Simulation summary

| crystal | symmetry | system | method | remark | substitutional energy [eV] |
|---|---|---|---|---|---|
| YCu2BiO2Se2 | P4mm | Ti substituting for Y, 1 in 4 | DFT-HSE06 | doubtful: it includes the strain energy of another functional's geometry | 2.48 |
| Zn2CdMgO4 | Cmmm | N-on-O substitution (N_O) (next to 2 Cd, 2 Mg and 2 Zn), 1 out of 16 | SevenNet-l3i5 (machine-learned potential) | - | 4.35 |
| Heusler FeCo2Si | - | Zn-on-Si substitution (Zn_Si), 1 out of 8 | r2SCAN+rVV10 | - | 0.72 |
| Ti4CuAl3 | P3m1 | In substituting for Al (next to 9 Al and 3 Cu), 1 in 12 | MACE-MPA-0 (machine-learned potential) | - | 0.62 |